First-principles data

gaseous MoCl2(NMe2), name: dichloro(dimethylamido)molybdenum by G0W0@ωB97X-D3(BJ)//ωB97X-D3(BJ) (remark: not checked against measurements) => electron binding energy of occupied level 7, numbered downward from the highest with degenerate levels taken together 11.7 eV, electron binding energy of occupied level 8, numbered downward from the highest with degenerate levels taken together 12.3 eV, electron binding energy of occupied level 9, numbered downward from the highest with degenerate levels taken together 12.7 eV, electron binding energy of occupied level 10, numbered downward from the highest with degenerate levels taken together 12.8 eV, electron binding energy of occupied level 11, numbered downward from the highest with degenerate levels taken together 12.9 eV, electron binding energy of occupied level 12, numbered downward from the highest with degenerate levels taken together 13.1 eV
monoclinic Ga₂O₃, vacancy–zirconium complex (VO–ZrGa), with the Ga site 6-coordinated by O (⟨d⟩ = 2.00 Å) and the O site 3-coordinated by Ga (⟨d⟩ = 1.87 Å), net spin moment 1 μ_B at q = +2, 0 μ_B at q = +1, q = +2 metastable by HISS (remark: one charge is never the lowest (negative U); the pair isn't bound at some charges) => ΔQ (+2/+1) 3.93 amu^½ Å, largest single-atom relaxation between charge states +2 and +1 0.29 Å
the reaction CH3CH(CH3)NCHCH* → CH3C(CH3)NCHCH* + H* on Al-terminated NiAl(100) by optB88-vdW//rev-vdW-DF2 (remark: the same calculation in rev-vdW-DF2 missed its lab check) => activation barrier relative to the adsorbed reactant 0.88 eV
SiICH₃(a) → SiCH₃(a) + I(a) on the Si-terminated (110) face of Mo₅Si₃ by rev-vdW-DF2 (remark: this method missed its lab check) => activation barrier relative to the adsorbed reactant 0.24 eV
TaN in P-6m2, (10-10) cleavage with Ru replacing Ta atoms at the fracture plane, WC-type structure, 2.95 Ru per nm² or 1 per 4 primitive surface cells, neutral cell, cleaved between planes 1.70 Å apart, N-terminated on one side and Ta-terminated on the other by RPBE on rescaled r2SCAN geometries (remark: not checked against measurements; may be of another magnetic state; the clean faces are a reconstruction, which may need heat to form) => relaxed ΔW_sep per Ru atom (bulk-to-surface E_seg, negative if embrittling) -0.54 eV, relative change in relaxed work of separation with respect to the pure crystal -8.7 %, relaxed W_sep (total for the two surfaces) 2.66 J m⁻²
interstitial O in amorphous InGaZnO4, at a site where it rests at charge 0 as a peroxide ion, with O bonded to Ga at 2.04 Å, Zn at 2.16 Å, In at 2.27 Å, and O bonded to Ga at 2.06 Å, Ga at 2.15 Å, In at 2.42 Å, Fermi level at the conduction band minimum, against ½O2 by HSE06 (relaxed in HSE06) (remark: a learned potential made the glass; not checked against measurements, and a related check on crystals missed; one site in one model; includes a lasting rearrangement of the glass) => E^f (q = -2) -1.24 eV
aqueous species Cr(C₂O₄)₂(H₂O)₂⁻, octahedral, quartet, ligand bound by 4 carboxyl O; ligand, in any protonation state: oxalate by ωB97M-V/SMD//B3LYP-D4 with no outer waters (remark: a structure keeps a stray imaginary mode) => ε_HOMO -9.900 eV, lowest unoccupied MO energy (orbital may be spatially diffuse) 0.654 eV, Gibbs energy of solvation in a continuum solvent -399.9 kJ mol⁻¹, molecular dipole moment referenced to the center of mass 20.32 D
Si vacancy near the SiO₂/4H-SiC(11-20) interface, in 4H-SiC, d = 2.3 Å from interface 1, site CN = 4 (C) by TASK (remark: one site in one model; the defect moves or rebonds away from this site; a broken-symmetry spin state; the same calculation in HSE06 missed its lab check) => U_eff (q = -1) -0.84 eV